[r2SCAN+rVV10] CuAl2 (101) (I4/mcm) on a MgF2 (100) (P42/mnm) substrate (remark: this method failed a lab check: work of separation): ideal work of separation = 0.433 J/m^2
[r2SCAN+rVV10] Pnma Co2Si(101) on Cmcm ScGe(010): ideal work of separation = 3.04 J/m^2, shortest film–substrate distance = 2.34 Å, ΔΦ (Co2Si relative to ScGe) = 2.20 eV
[r2SCAN+rVV10] single-layer ZrSe2 contacted by Pb (111): work of adhesion W_adh for rigid separation = 0.535 J/m^2, vertical separation dz at the interface = 3.12 Å, work function Φ of the contact = 3.86 eV, shift of the vacuum level caused by the 2D overlayer = 1.22 eV
[HSE06 with spin–orbit coupling] junction between AlGaN (Al fraction 0.1875) and InAlN (In fraction 0.0625) (substrate: In0.125Al0.875N(10−10)): conduction-band edge of In0.0625Al0.9375N above that of Al0.1875Ga0.8125N = 0.612 eV, computed band gap of Al0.1875Ga0.8125N = 3.72 eV, computed band gap of In0.0625Al0.9375N = 4.80 eV
[r2SCAN with HSE06 band edges] Ta3Rh on an amorphous SiO2 substrate (remark: a learned potential made the glass; doubtful): p-type barrier height = 5.25 eV
[r2SCAN] Cd4TeS3 (I-42m): formation enthalpy = -0.72 eV atom⁻¹
[r2SCAN+rVV10] LiCl (100) (Fm-3m) on a ZnP2 (001) (P43212) substrate: ideal work of separation = 0.289 J/m^2, shortest film–substrate distance = 2.80 Å, interface dipole potential = -0.316 eV
[r2SCAN+rVV10] Pnma Mg2SiO4(100) on Fd-3m MgAl2O4(111): ideal work of separation = 3.05 J/m^2, shortest film–substrate distance = 1.86 Å, interface dipole potential = -0.129 eV
[r2SCAN+rVV10] Ga1 In7 P8 (F-43m): shear elastic modulus = 36 GPa, Young's modulus of elasticity = 92 GPa
[r2SCAN+rVV10 with HSE06 band edges] P-4m2 InGaSb2(100) [zincblende (110)] on Fm-3m BaF2(110): valence-band edge of InGaSb2 above that of BaF2 = 6.30 eV, conduction-band edge of InGaSb2 above that of BaF2 = -2.42 eV
[r2SCAN+rVV10] PtSe2 (0001) (P-3m1) on a CdTe (110) (F-43m) substrate: shortest film–substrate distance = 3.32 Å, interface dipole potential = 0.172 eV
[r2SCAN+rVV10 with HSE06 band edges] MgBr2 (0001) (P-3m1) on top of NaInS2 (10-11) (R-3m): valence-band edge of MgBr2 above that of NaInS2 = -2.08 eV, conduction-band edge of MgBr2 above that of NaInS2 = 0.580 eV
[r2SCAN+rVV10 with HSE06 band edges] Au (100) (Fm-3m)/NaBr (100) (Fm-3m) stack (remark: this method failed a lab check: a barrier's change between two metals on one substrate): n-type barrier height = 2.75 eV, p-type barrier height = 2.58 eV
[r2SCAN+rVV10] In (001) (I4/mmm) on a NiSb2 (101) (Pnnm) substrate: ideal work of separation = 1.17 J/m^2, shortest film–substrate distance = 2.64 Å, ΔΦ (In relative to NiSb2) = -0.831 eV
[HSE06 with spin–orbit coupling] junction between GaAsP (P fraction 0.8125) and GaAs (substrate: GaAs(001)): conduction-band edge of GaAs above that of GaAs0.1875P0.8125 = -0.114 eV, valence-band edge of GaAs0.1875P0.8125 above that of GaAs = -0.215 eV, computed band gap of GaAs0.1875P0.8125 = 1.63 eV, computed band gap of GaAs = 1.30 eV
[r2SCAN] Hf3Ni on an amorphous SiO2 substrate (remark: a learned potential made the glass): Φm,eff = 3.66 eV, Φm of the separated electrode = 3.49 eV, work of adhesion Wad for rigid separation = 3.10 J/m^2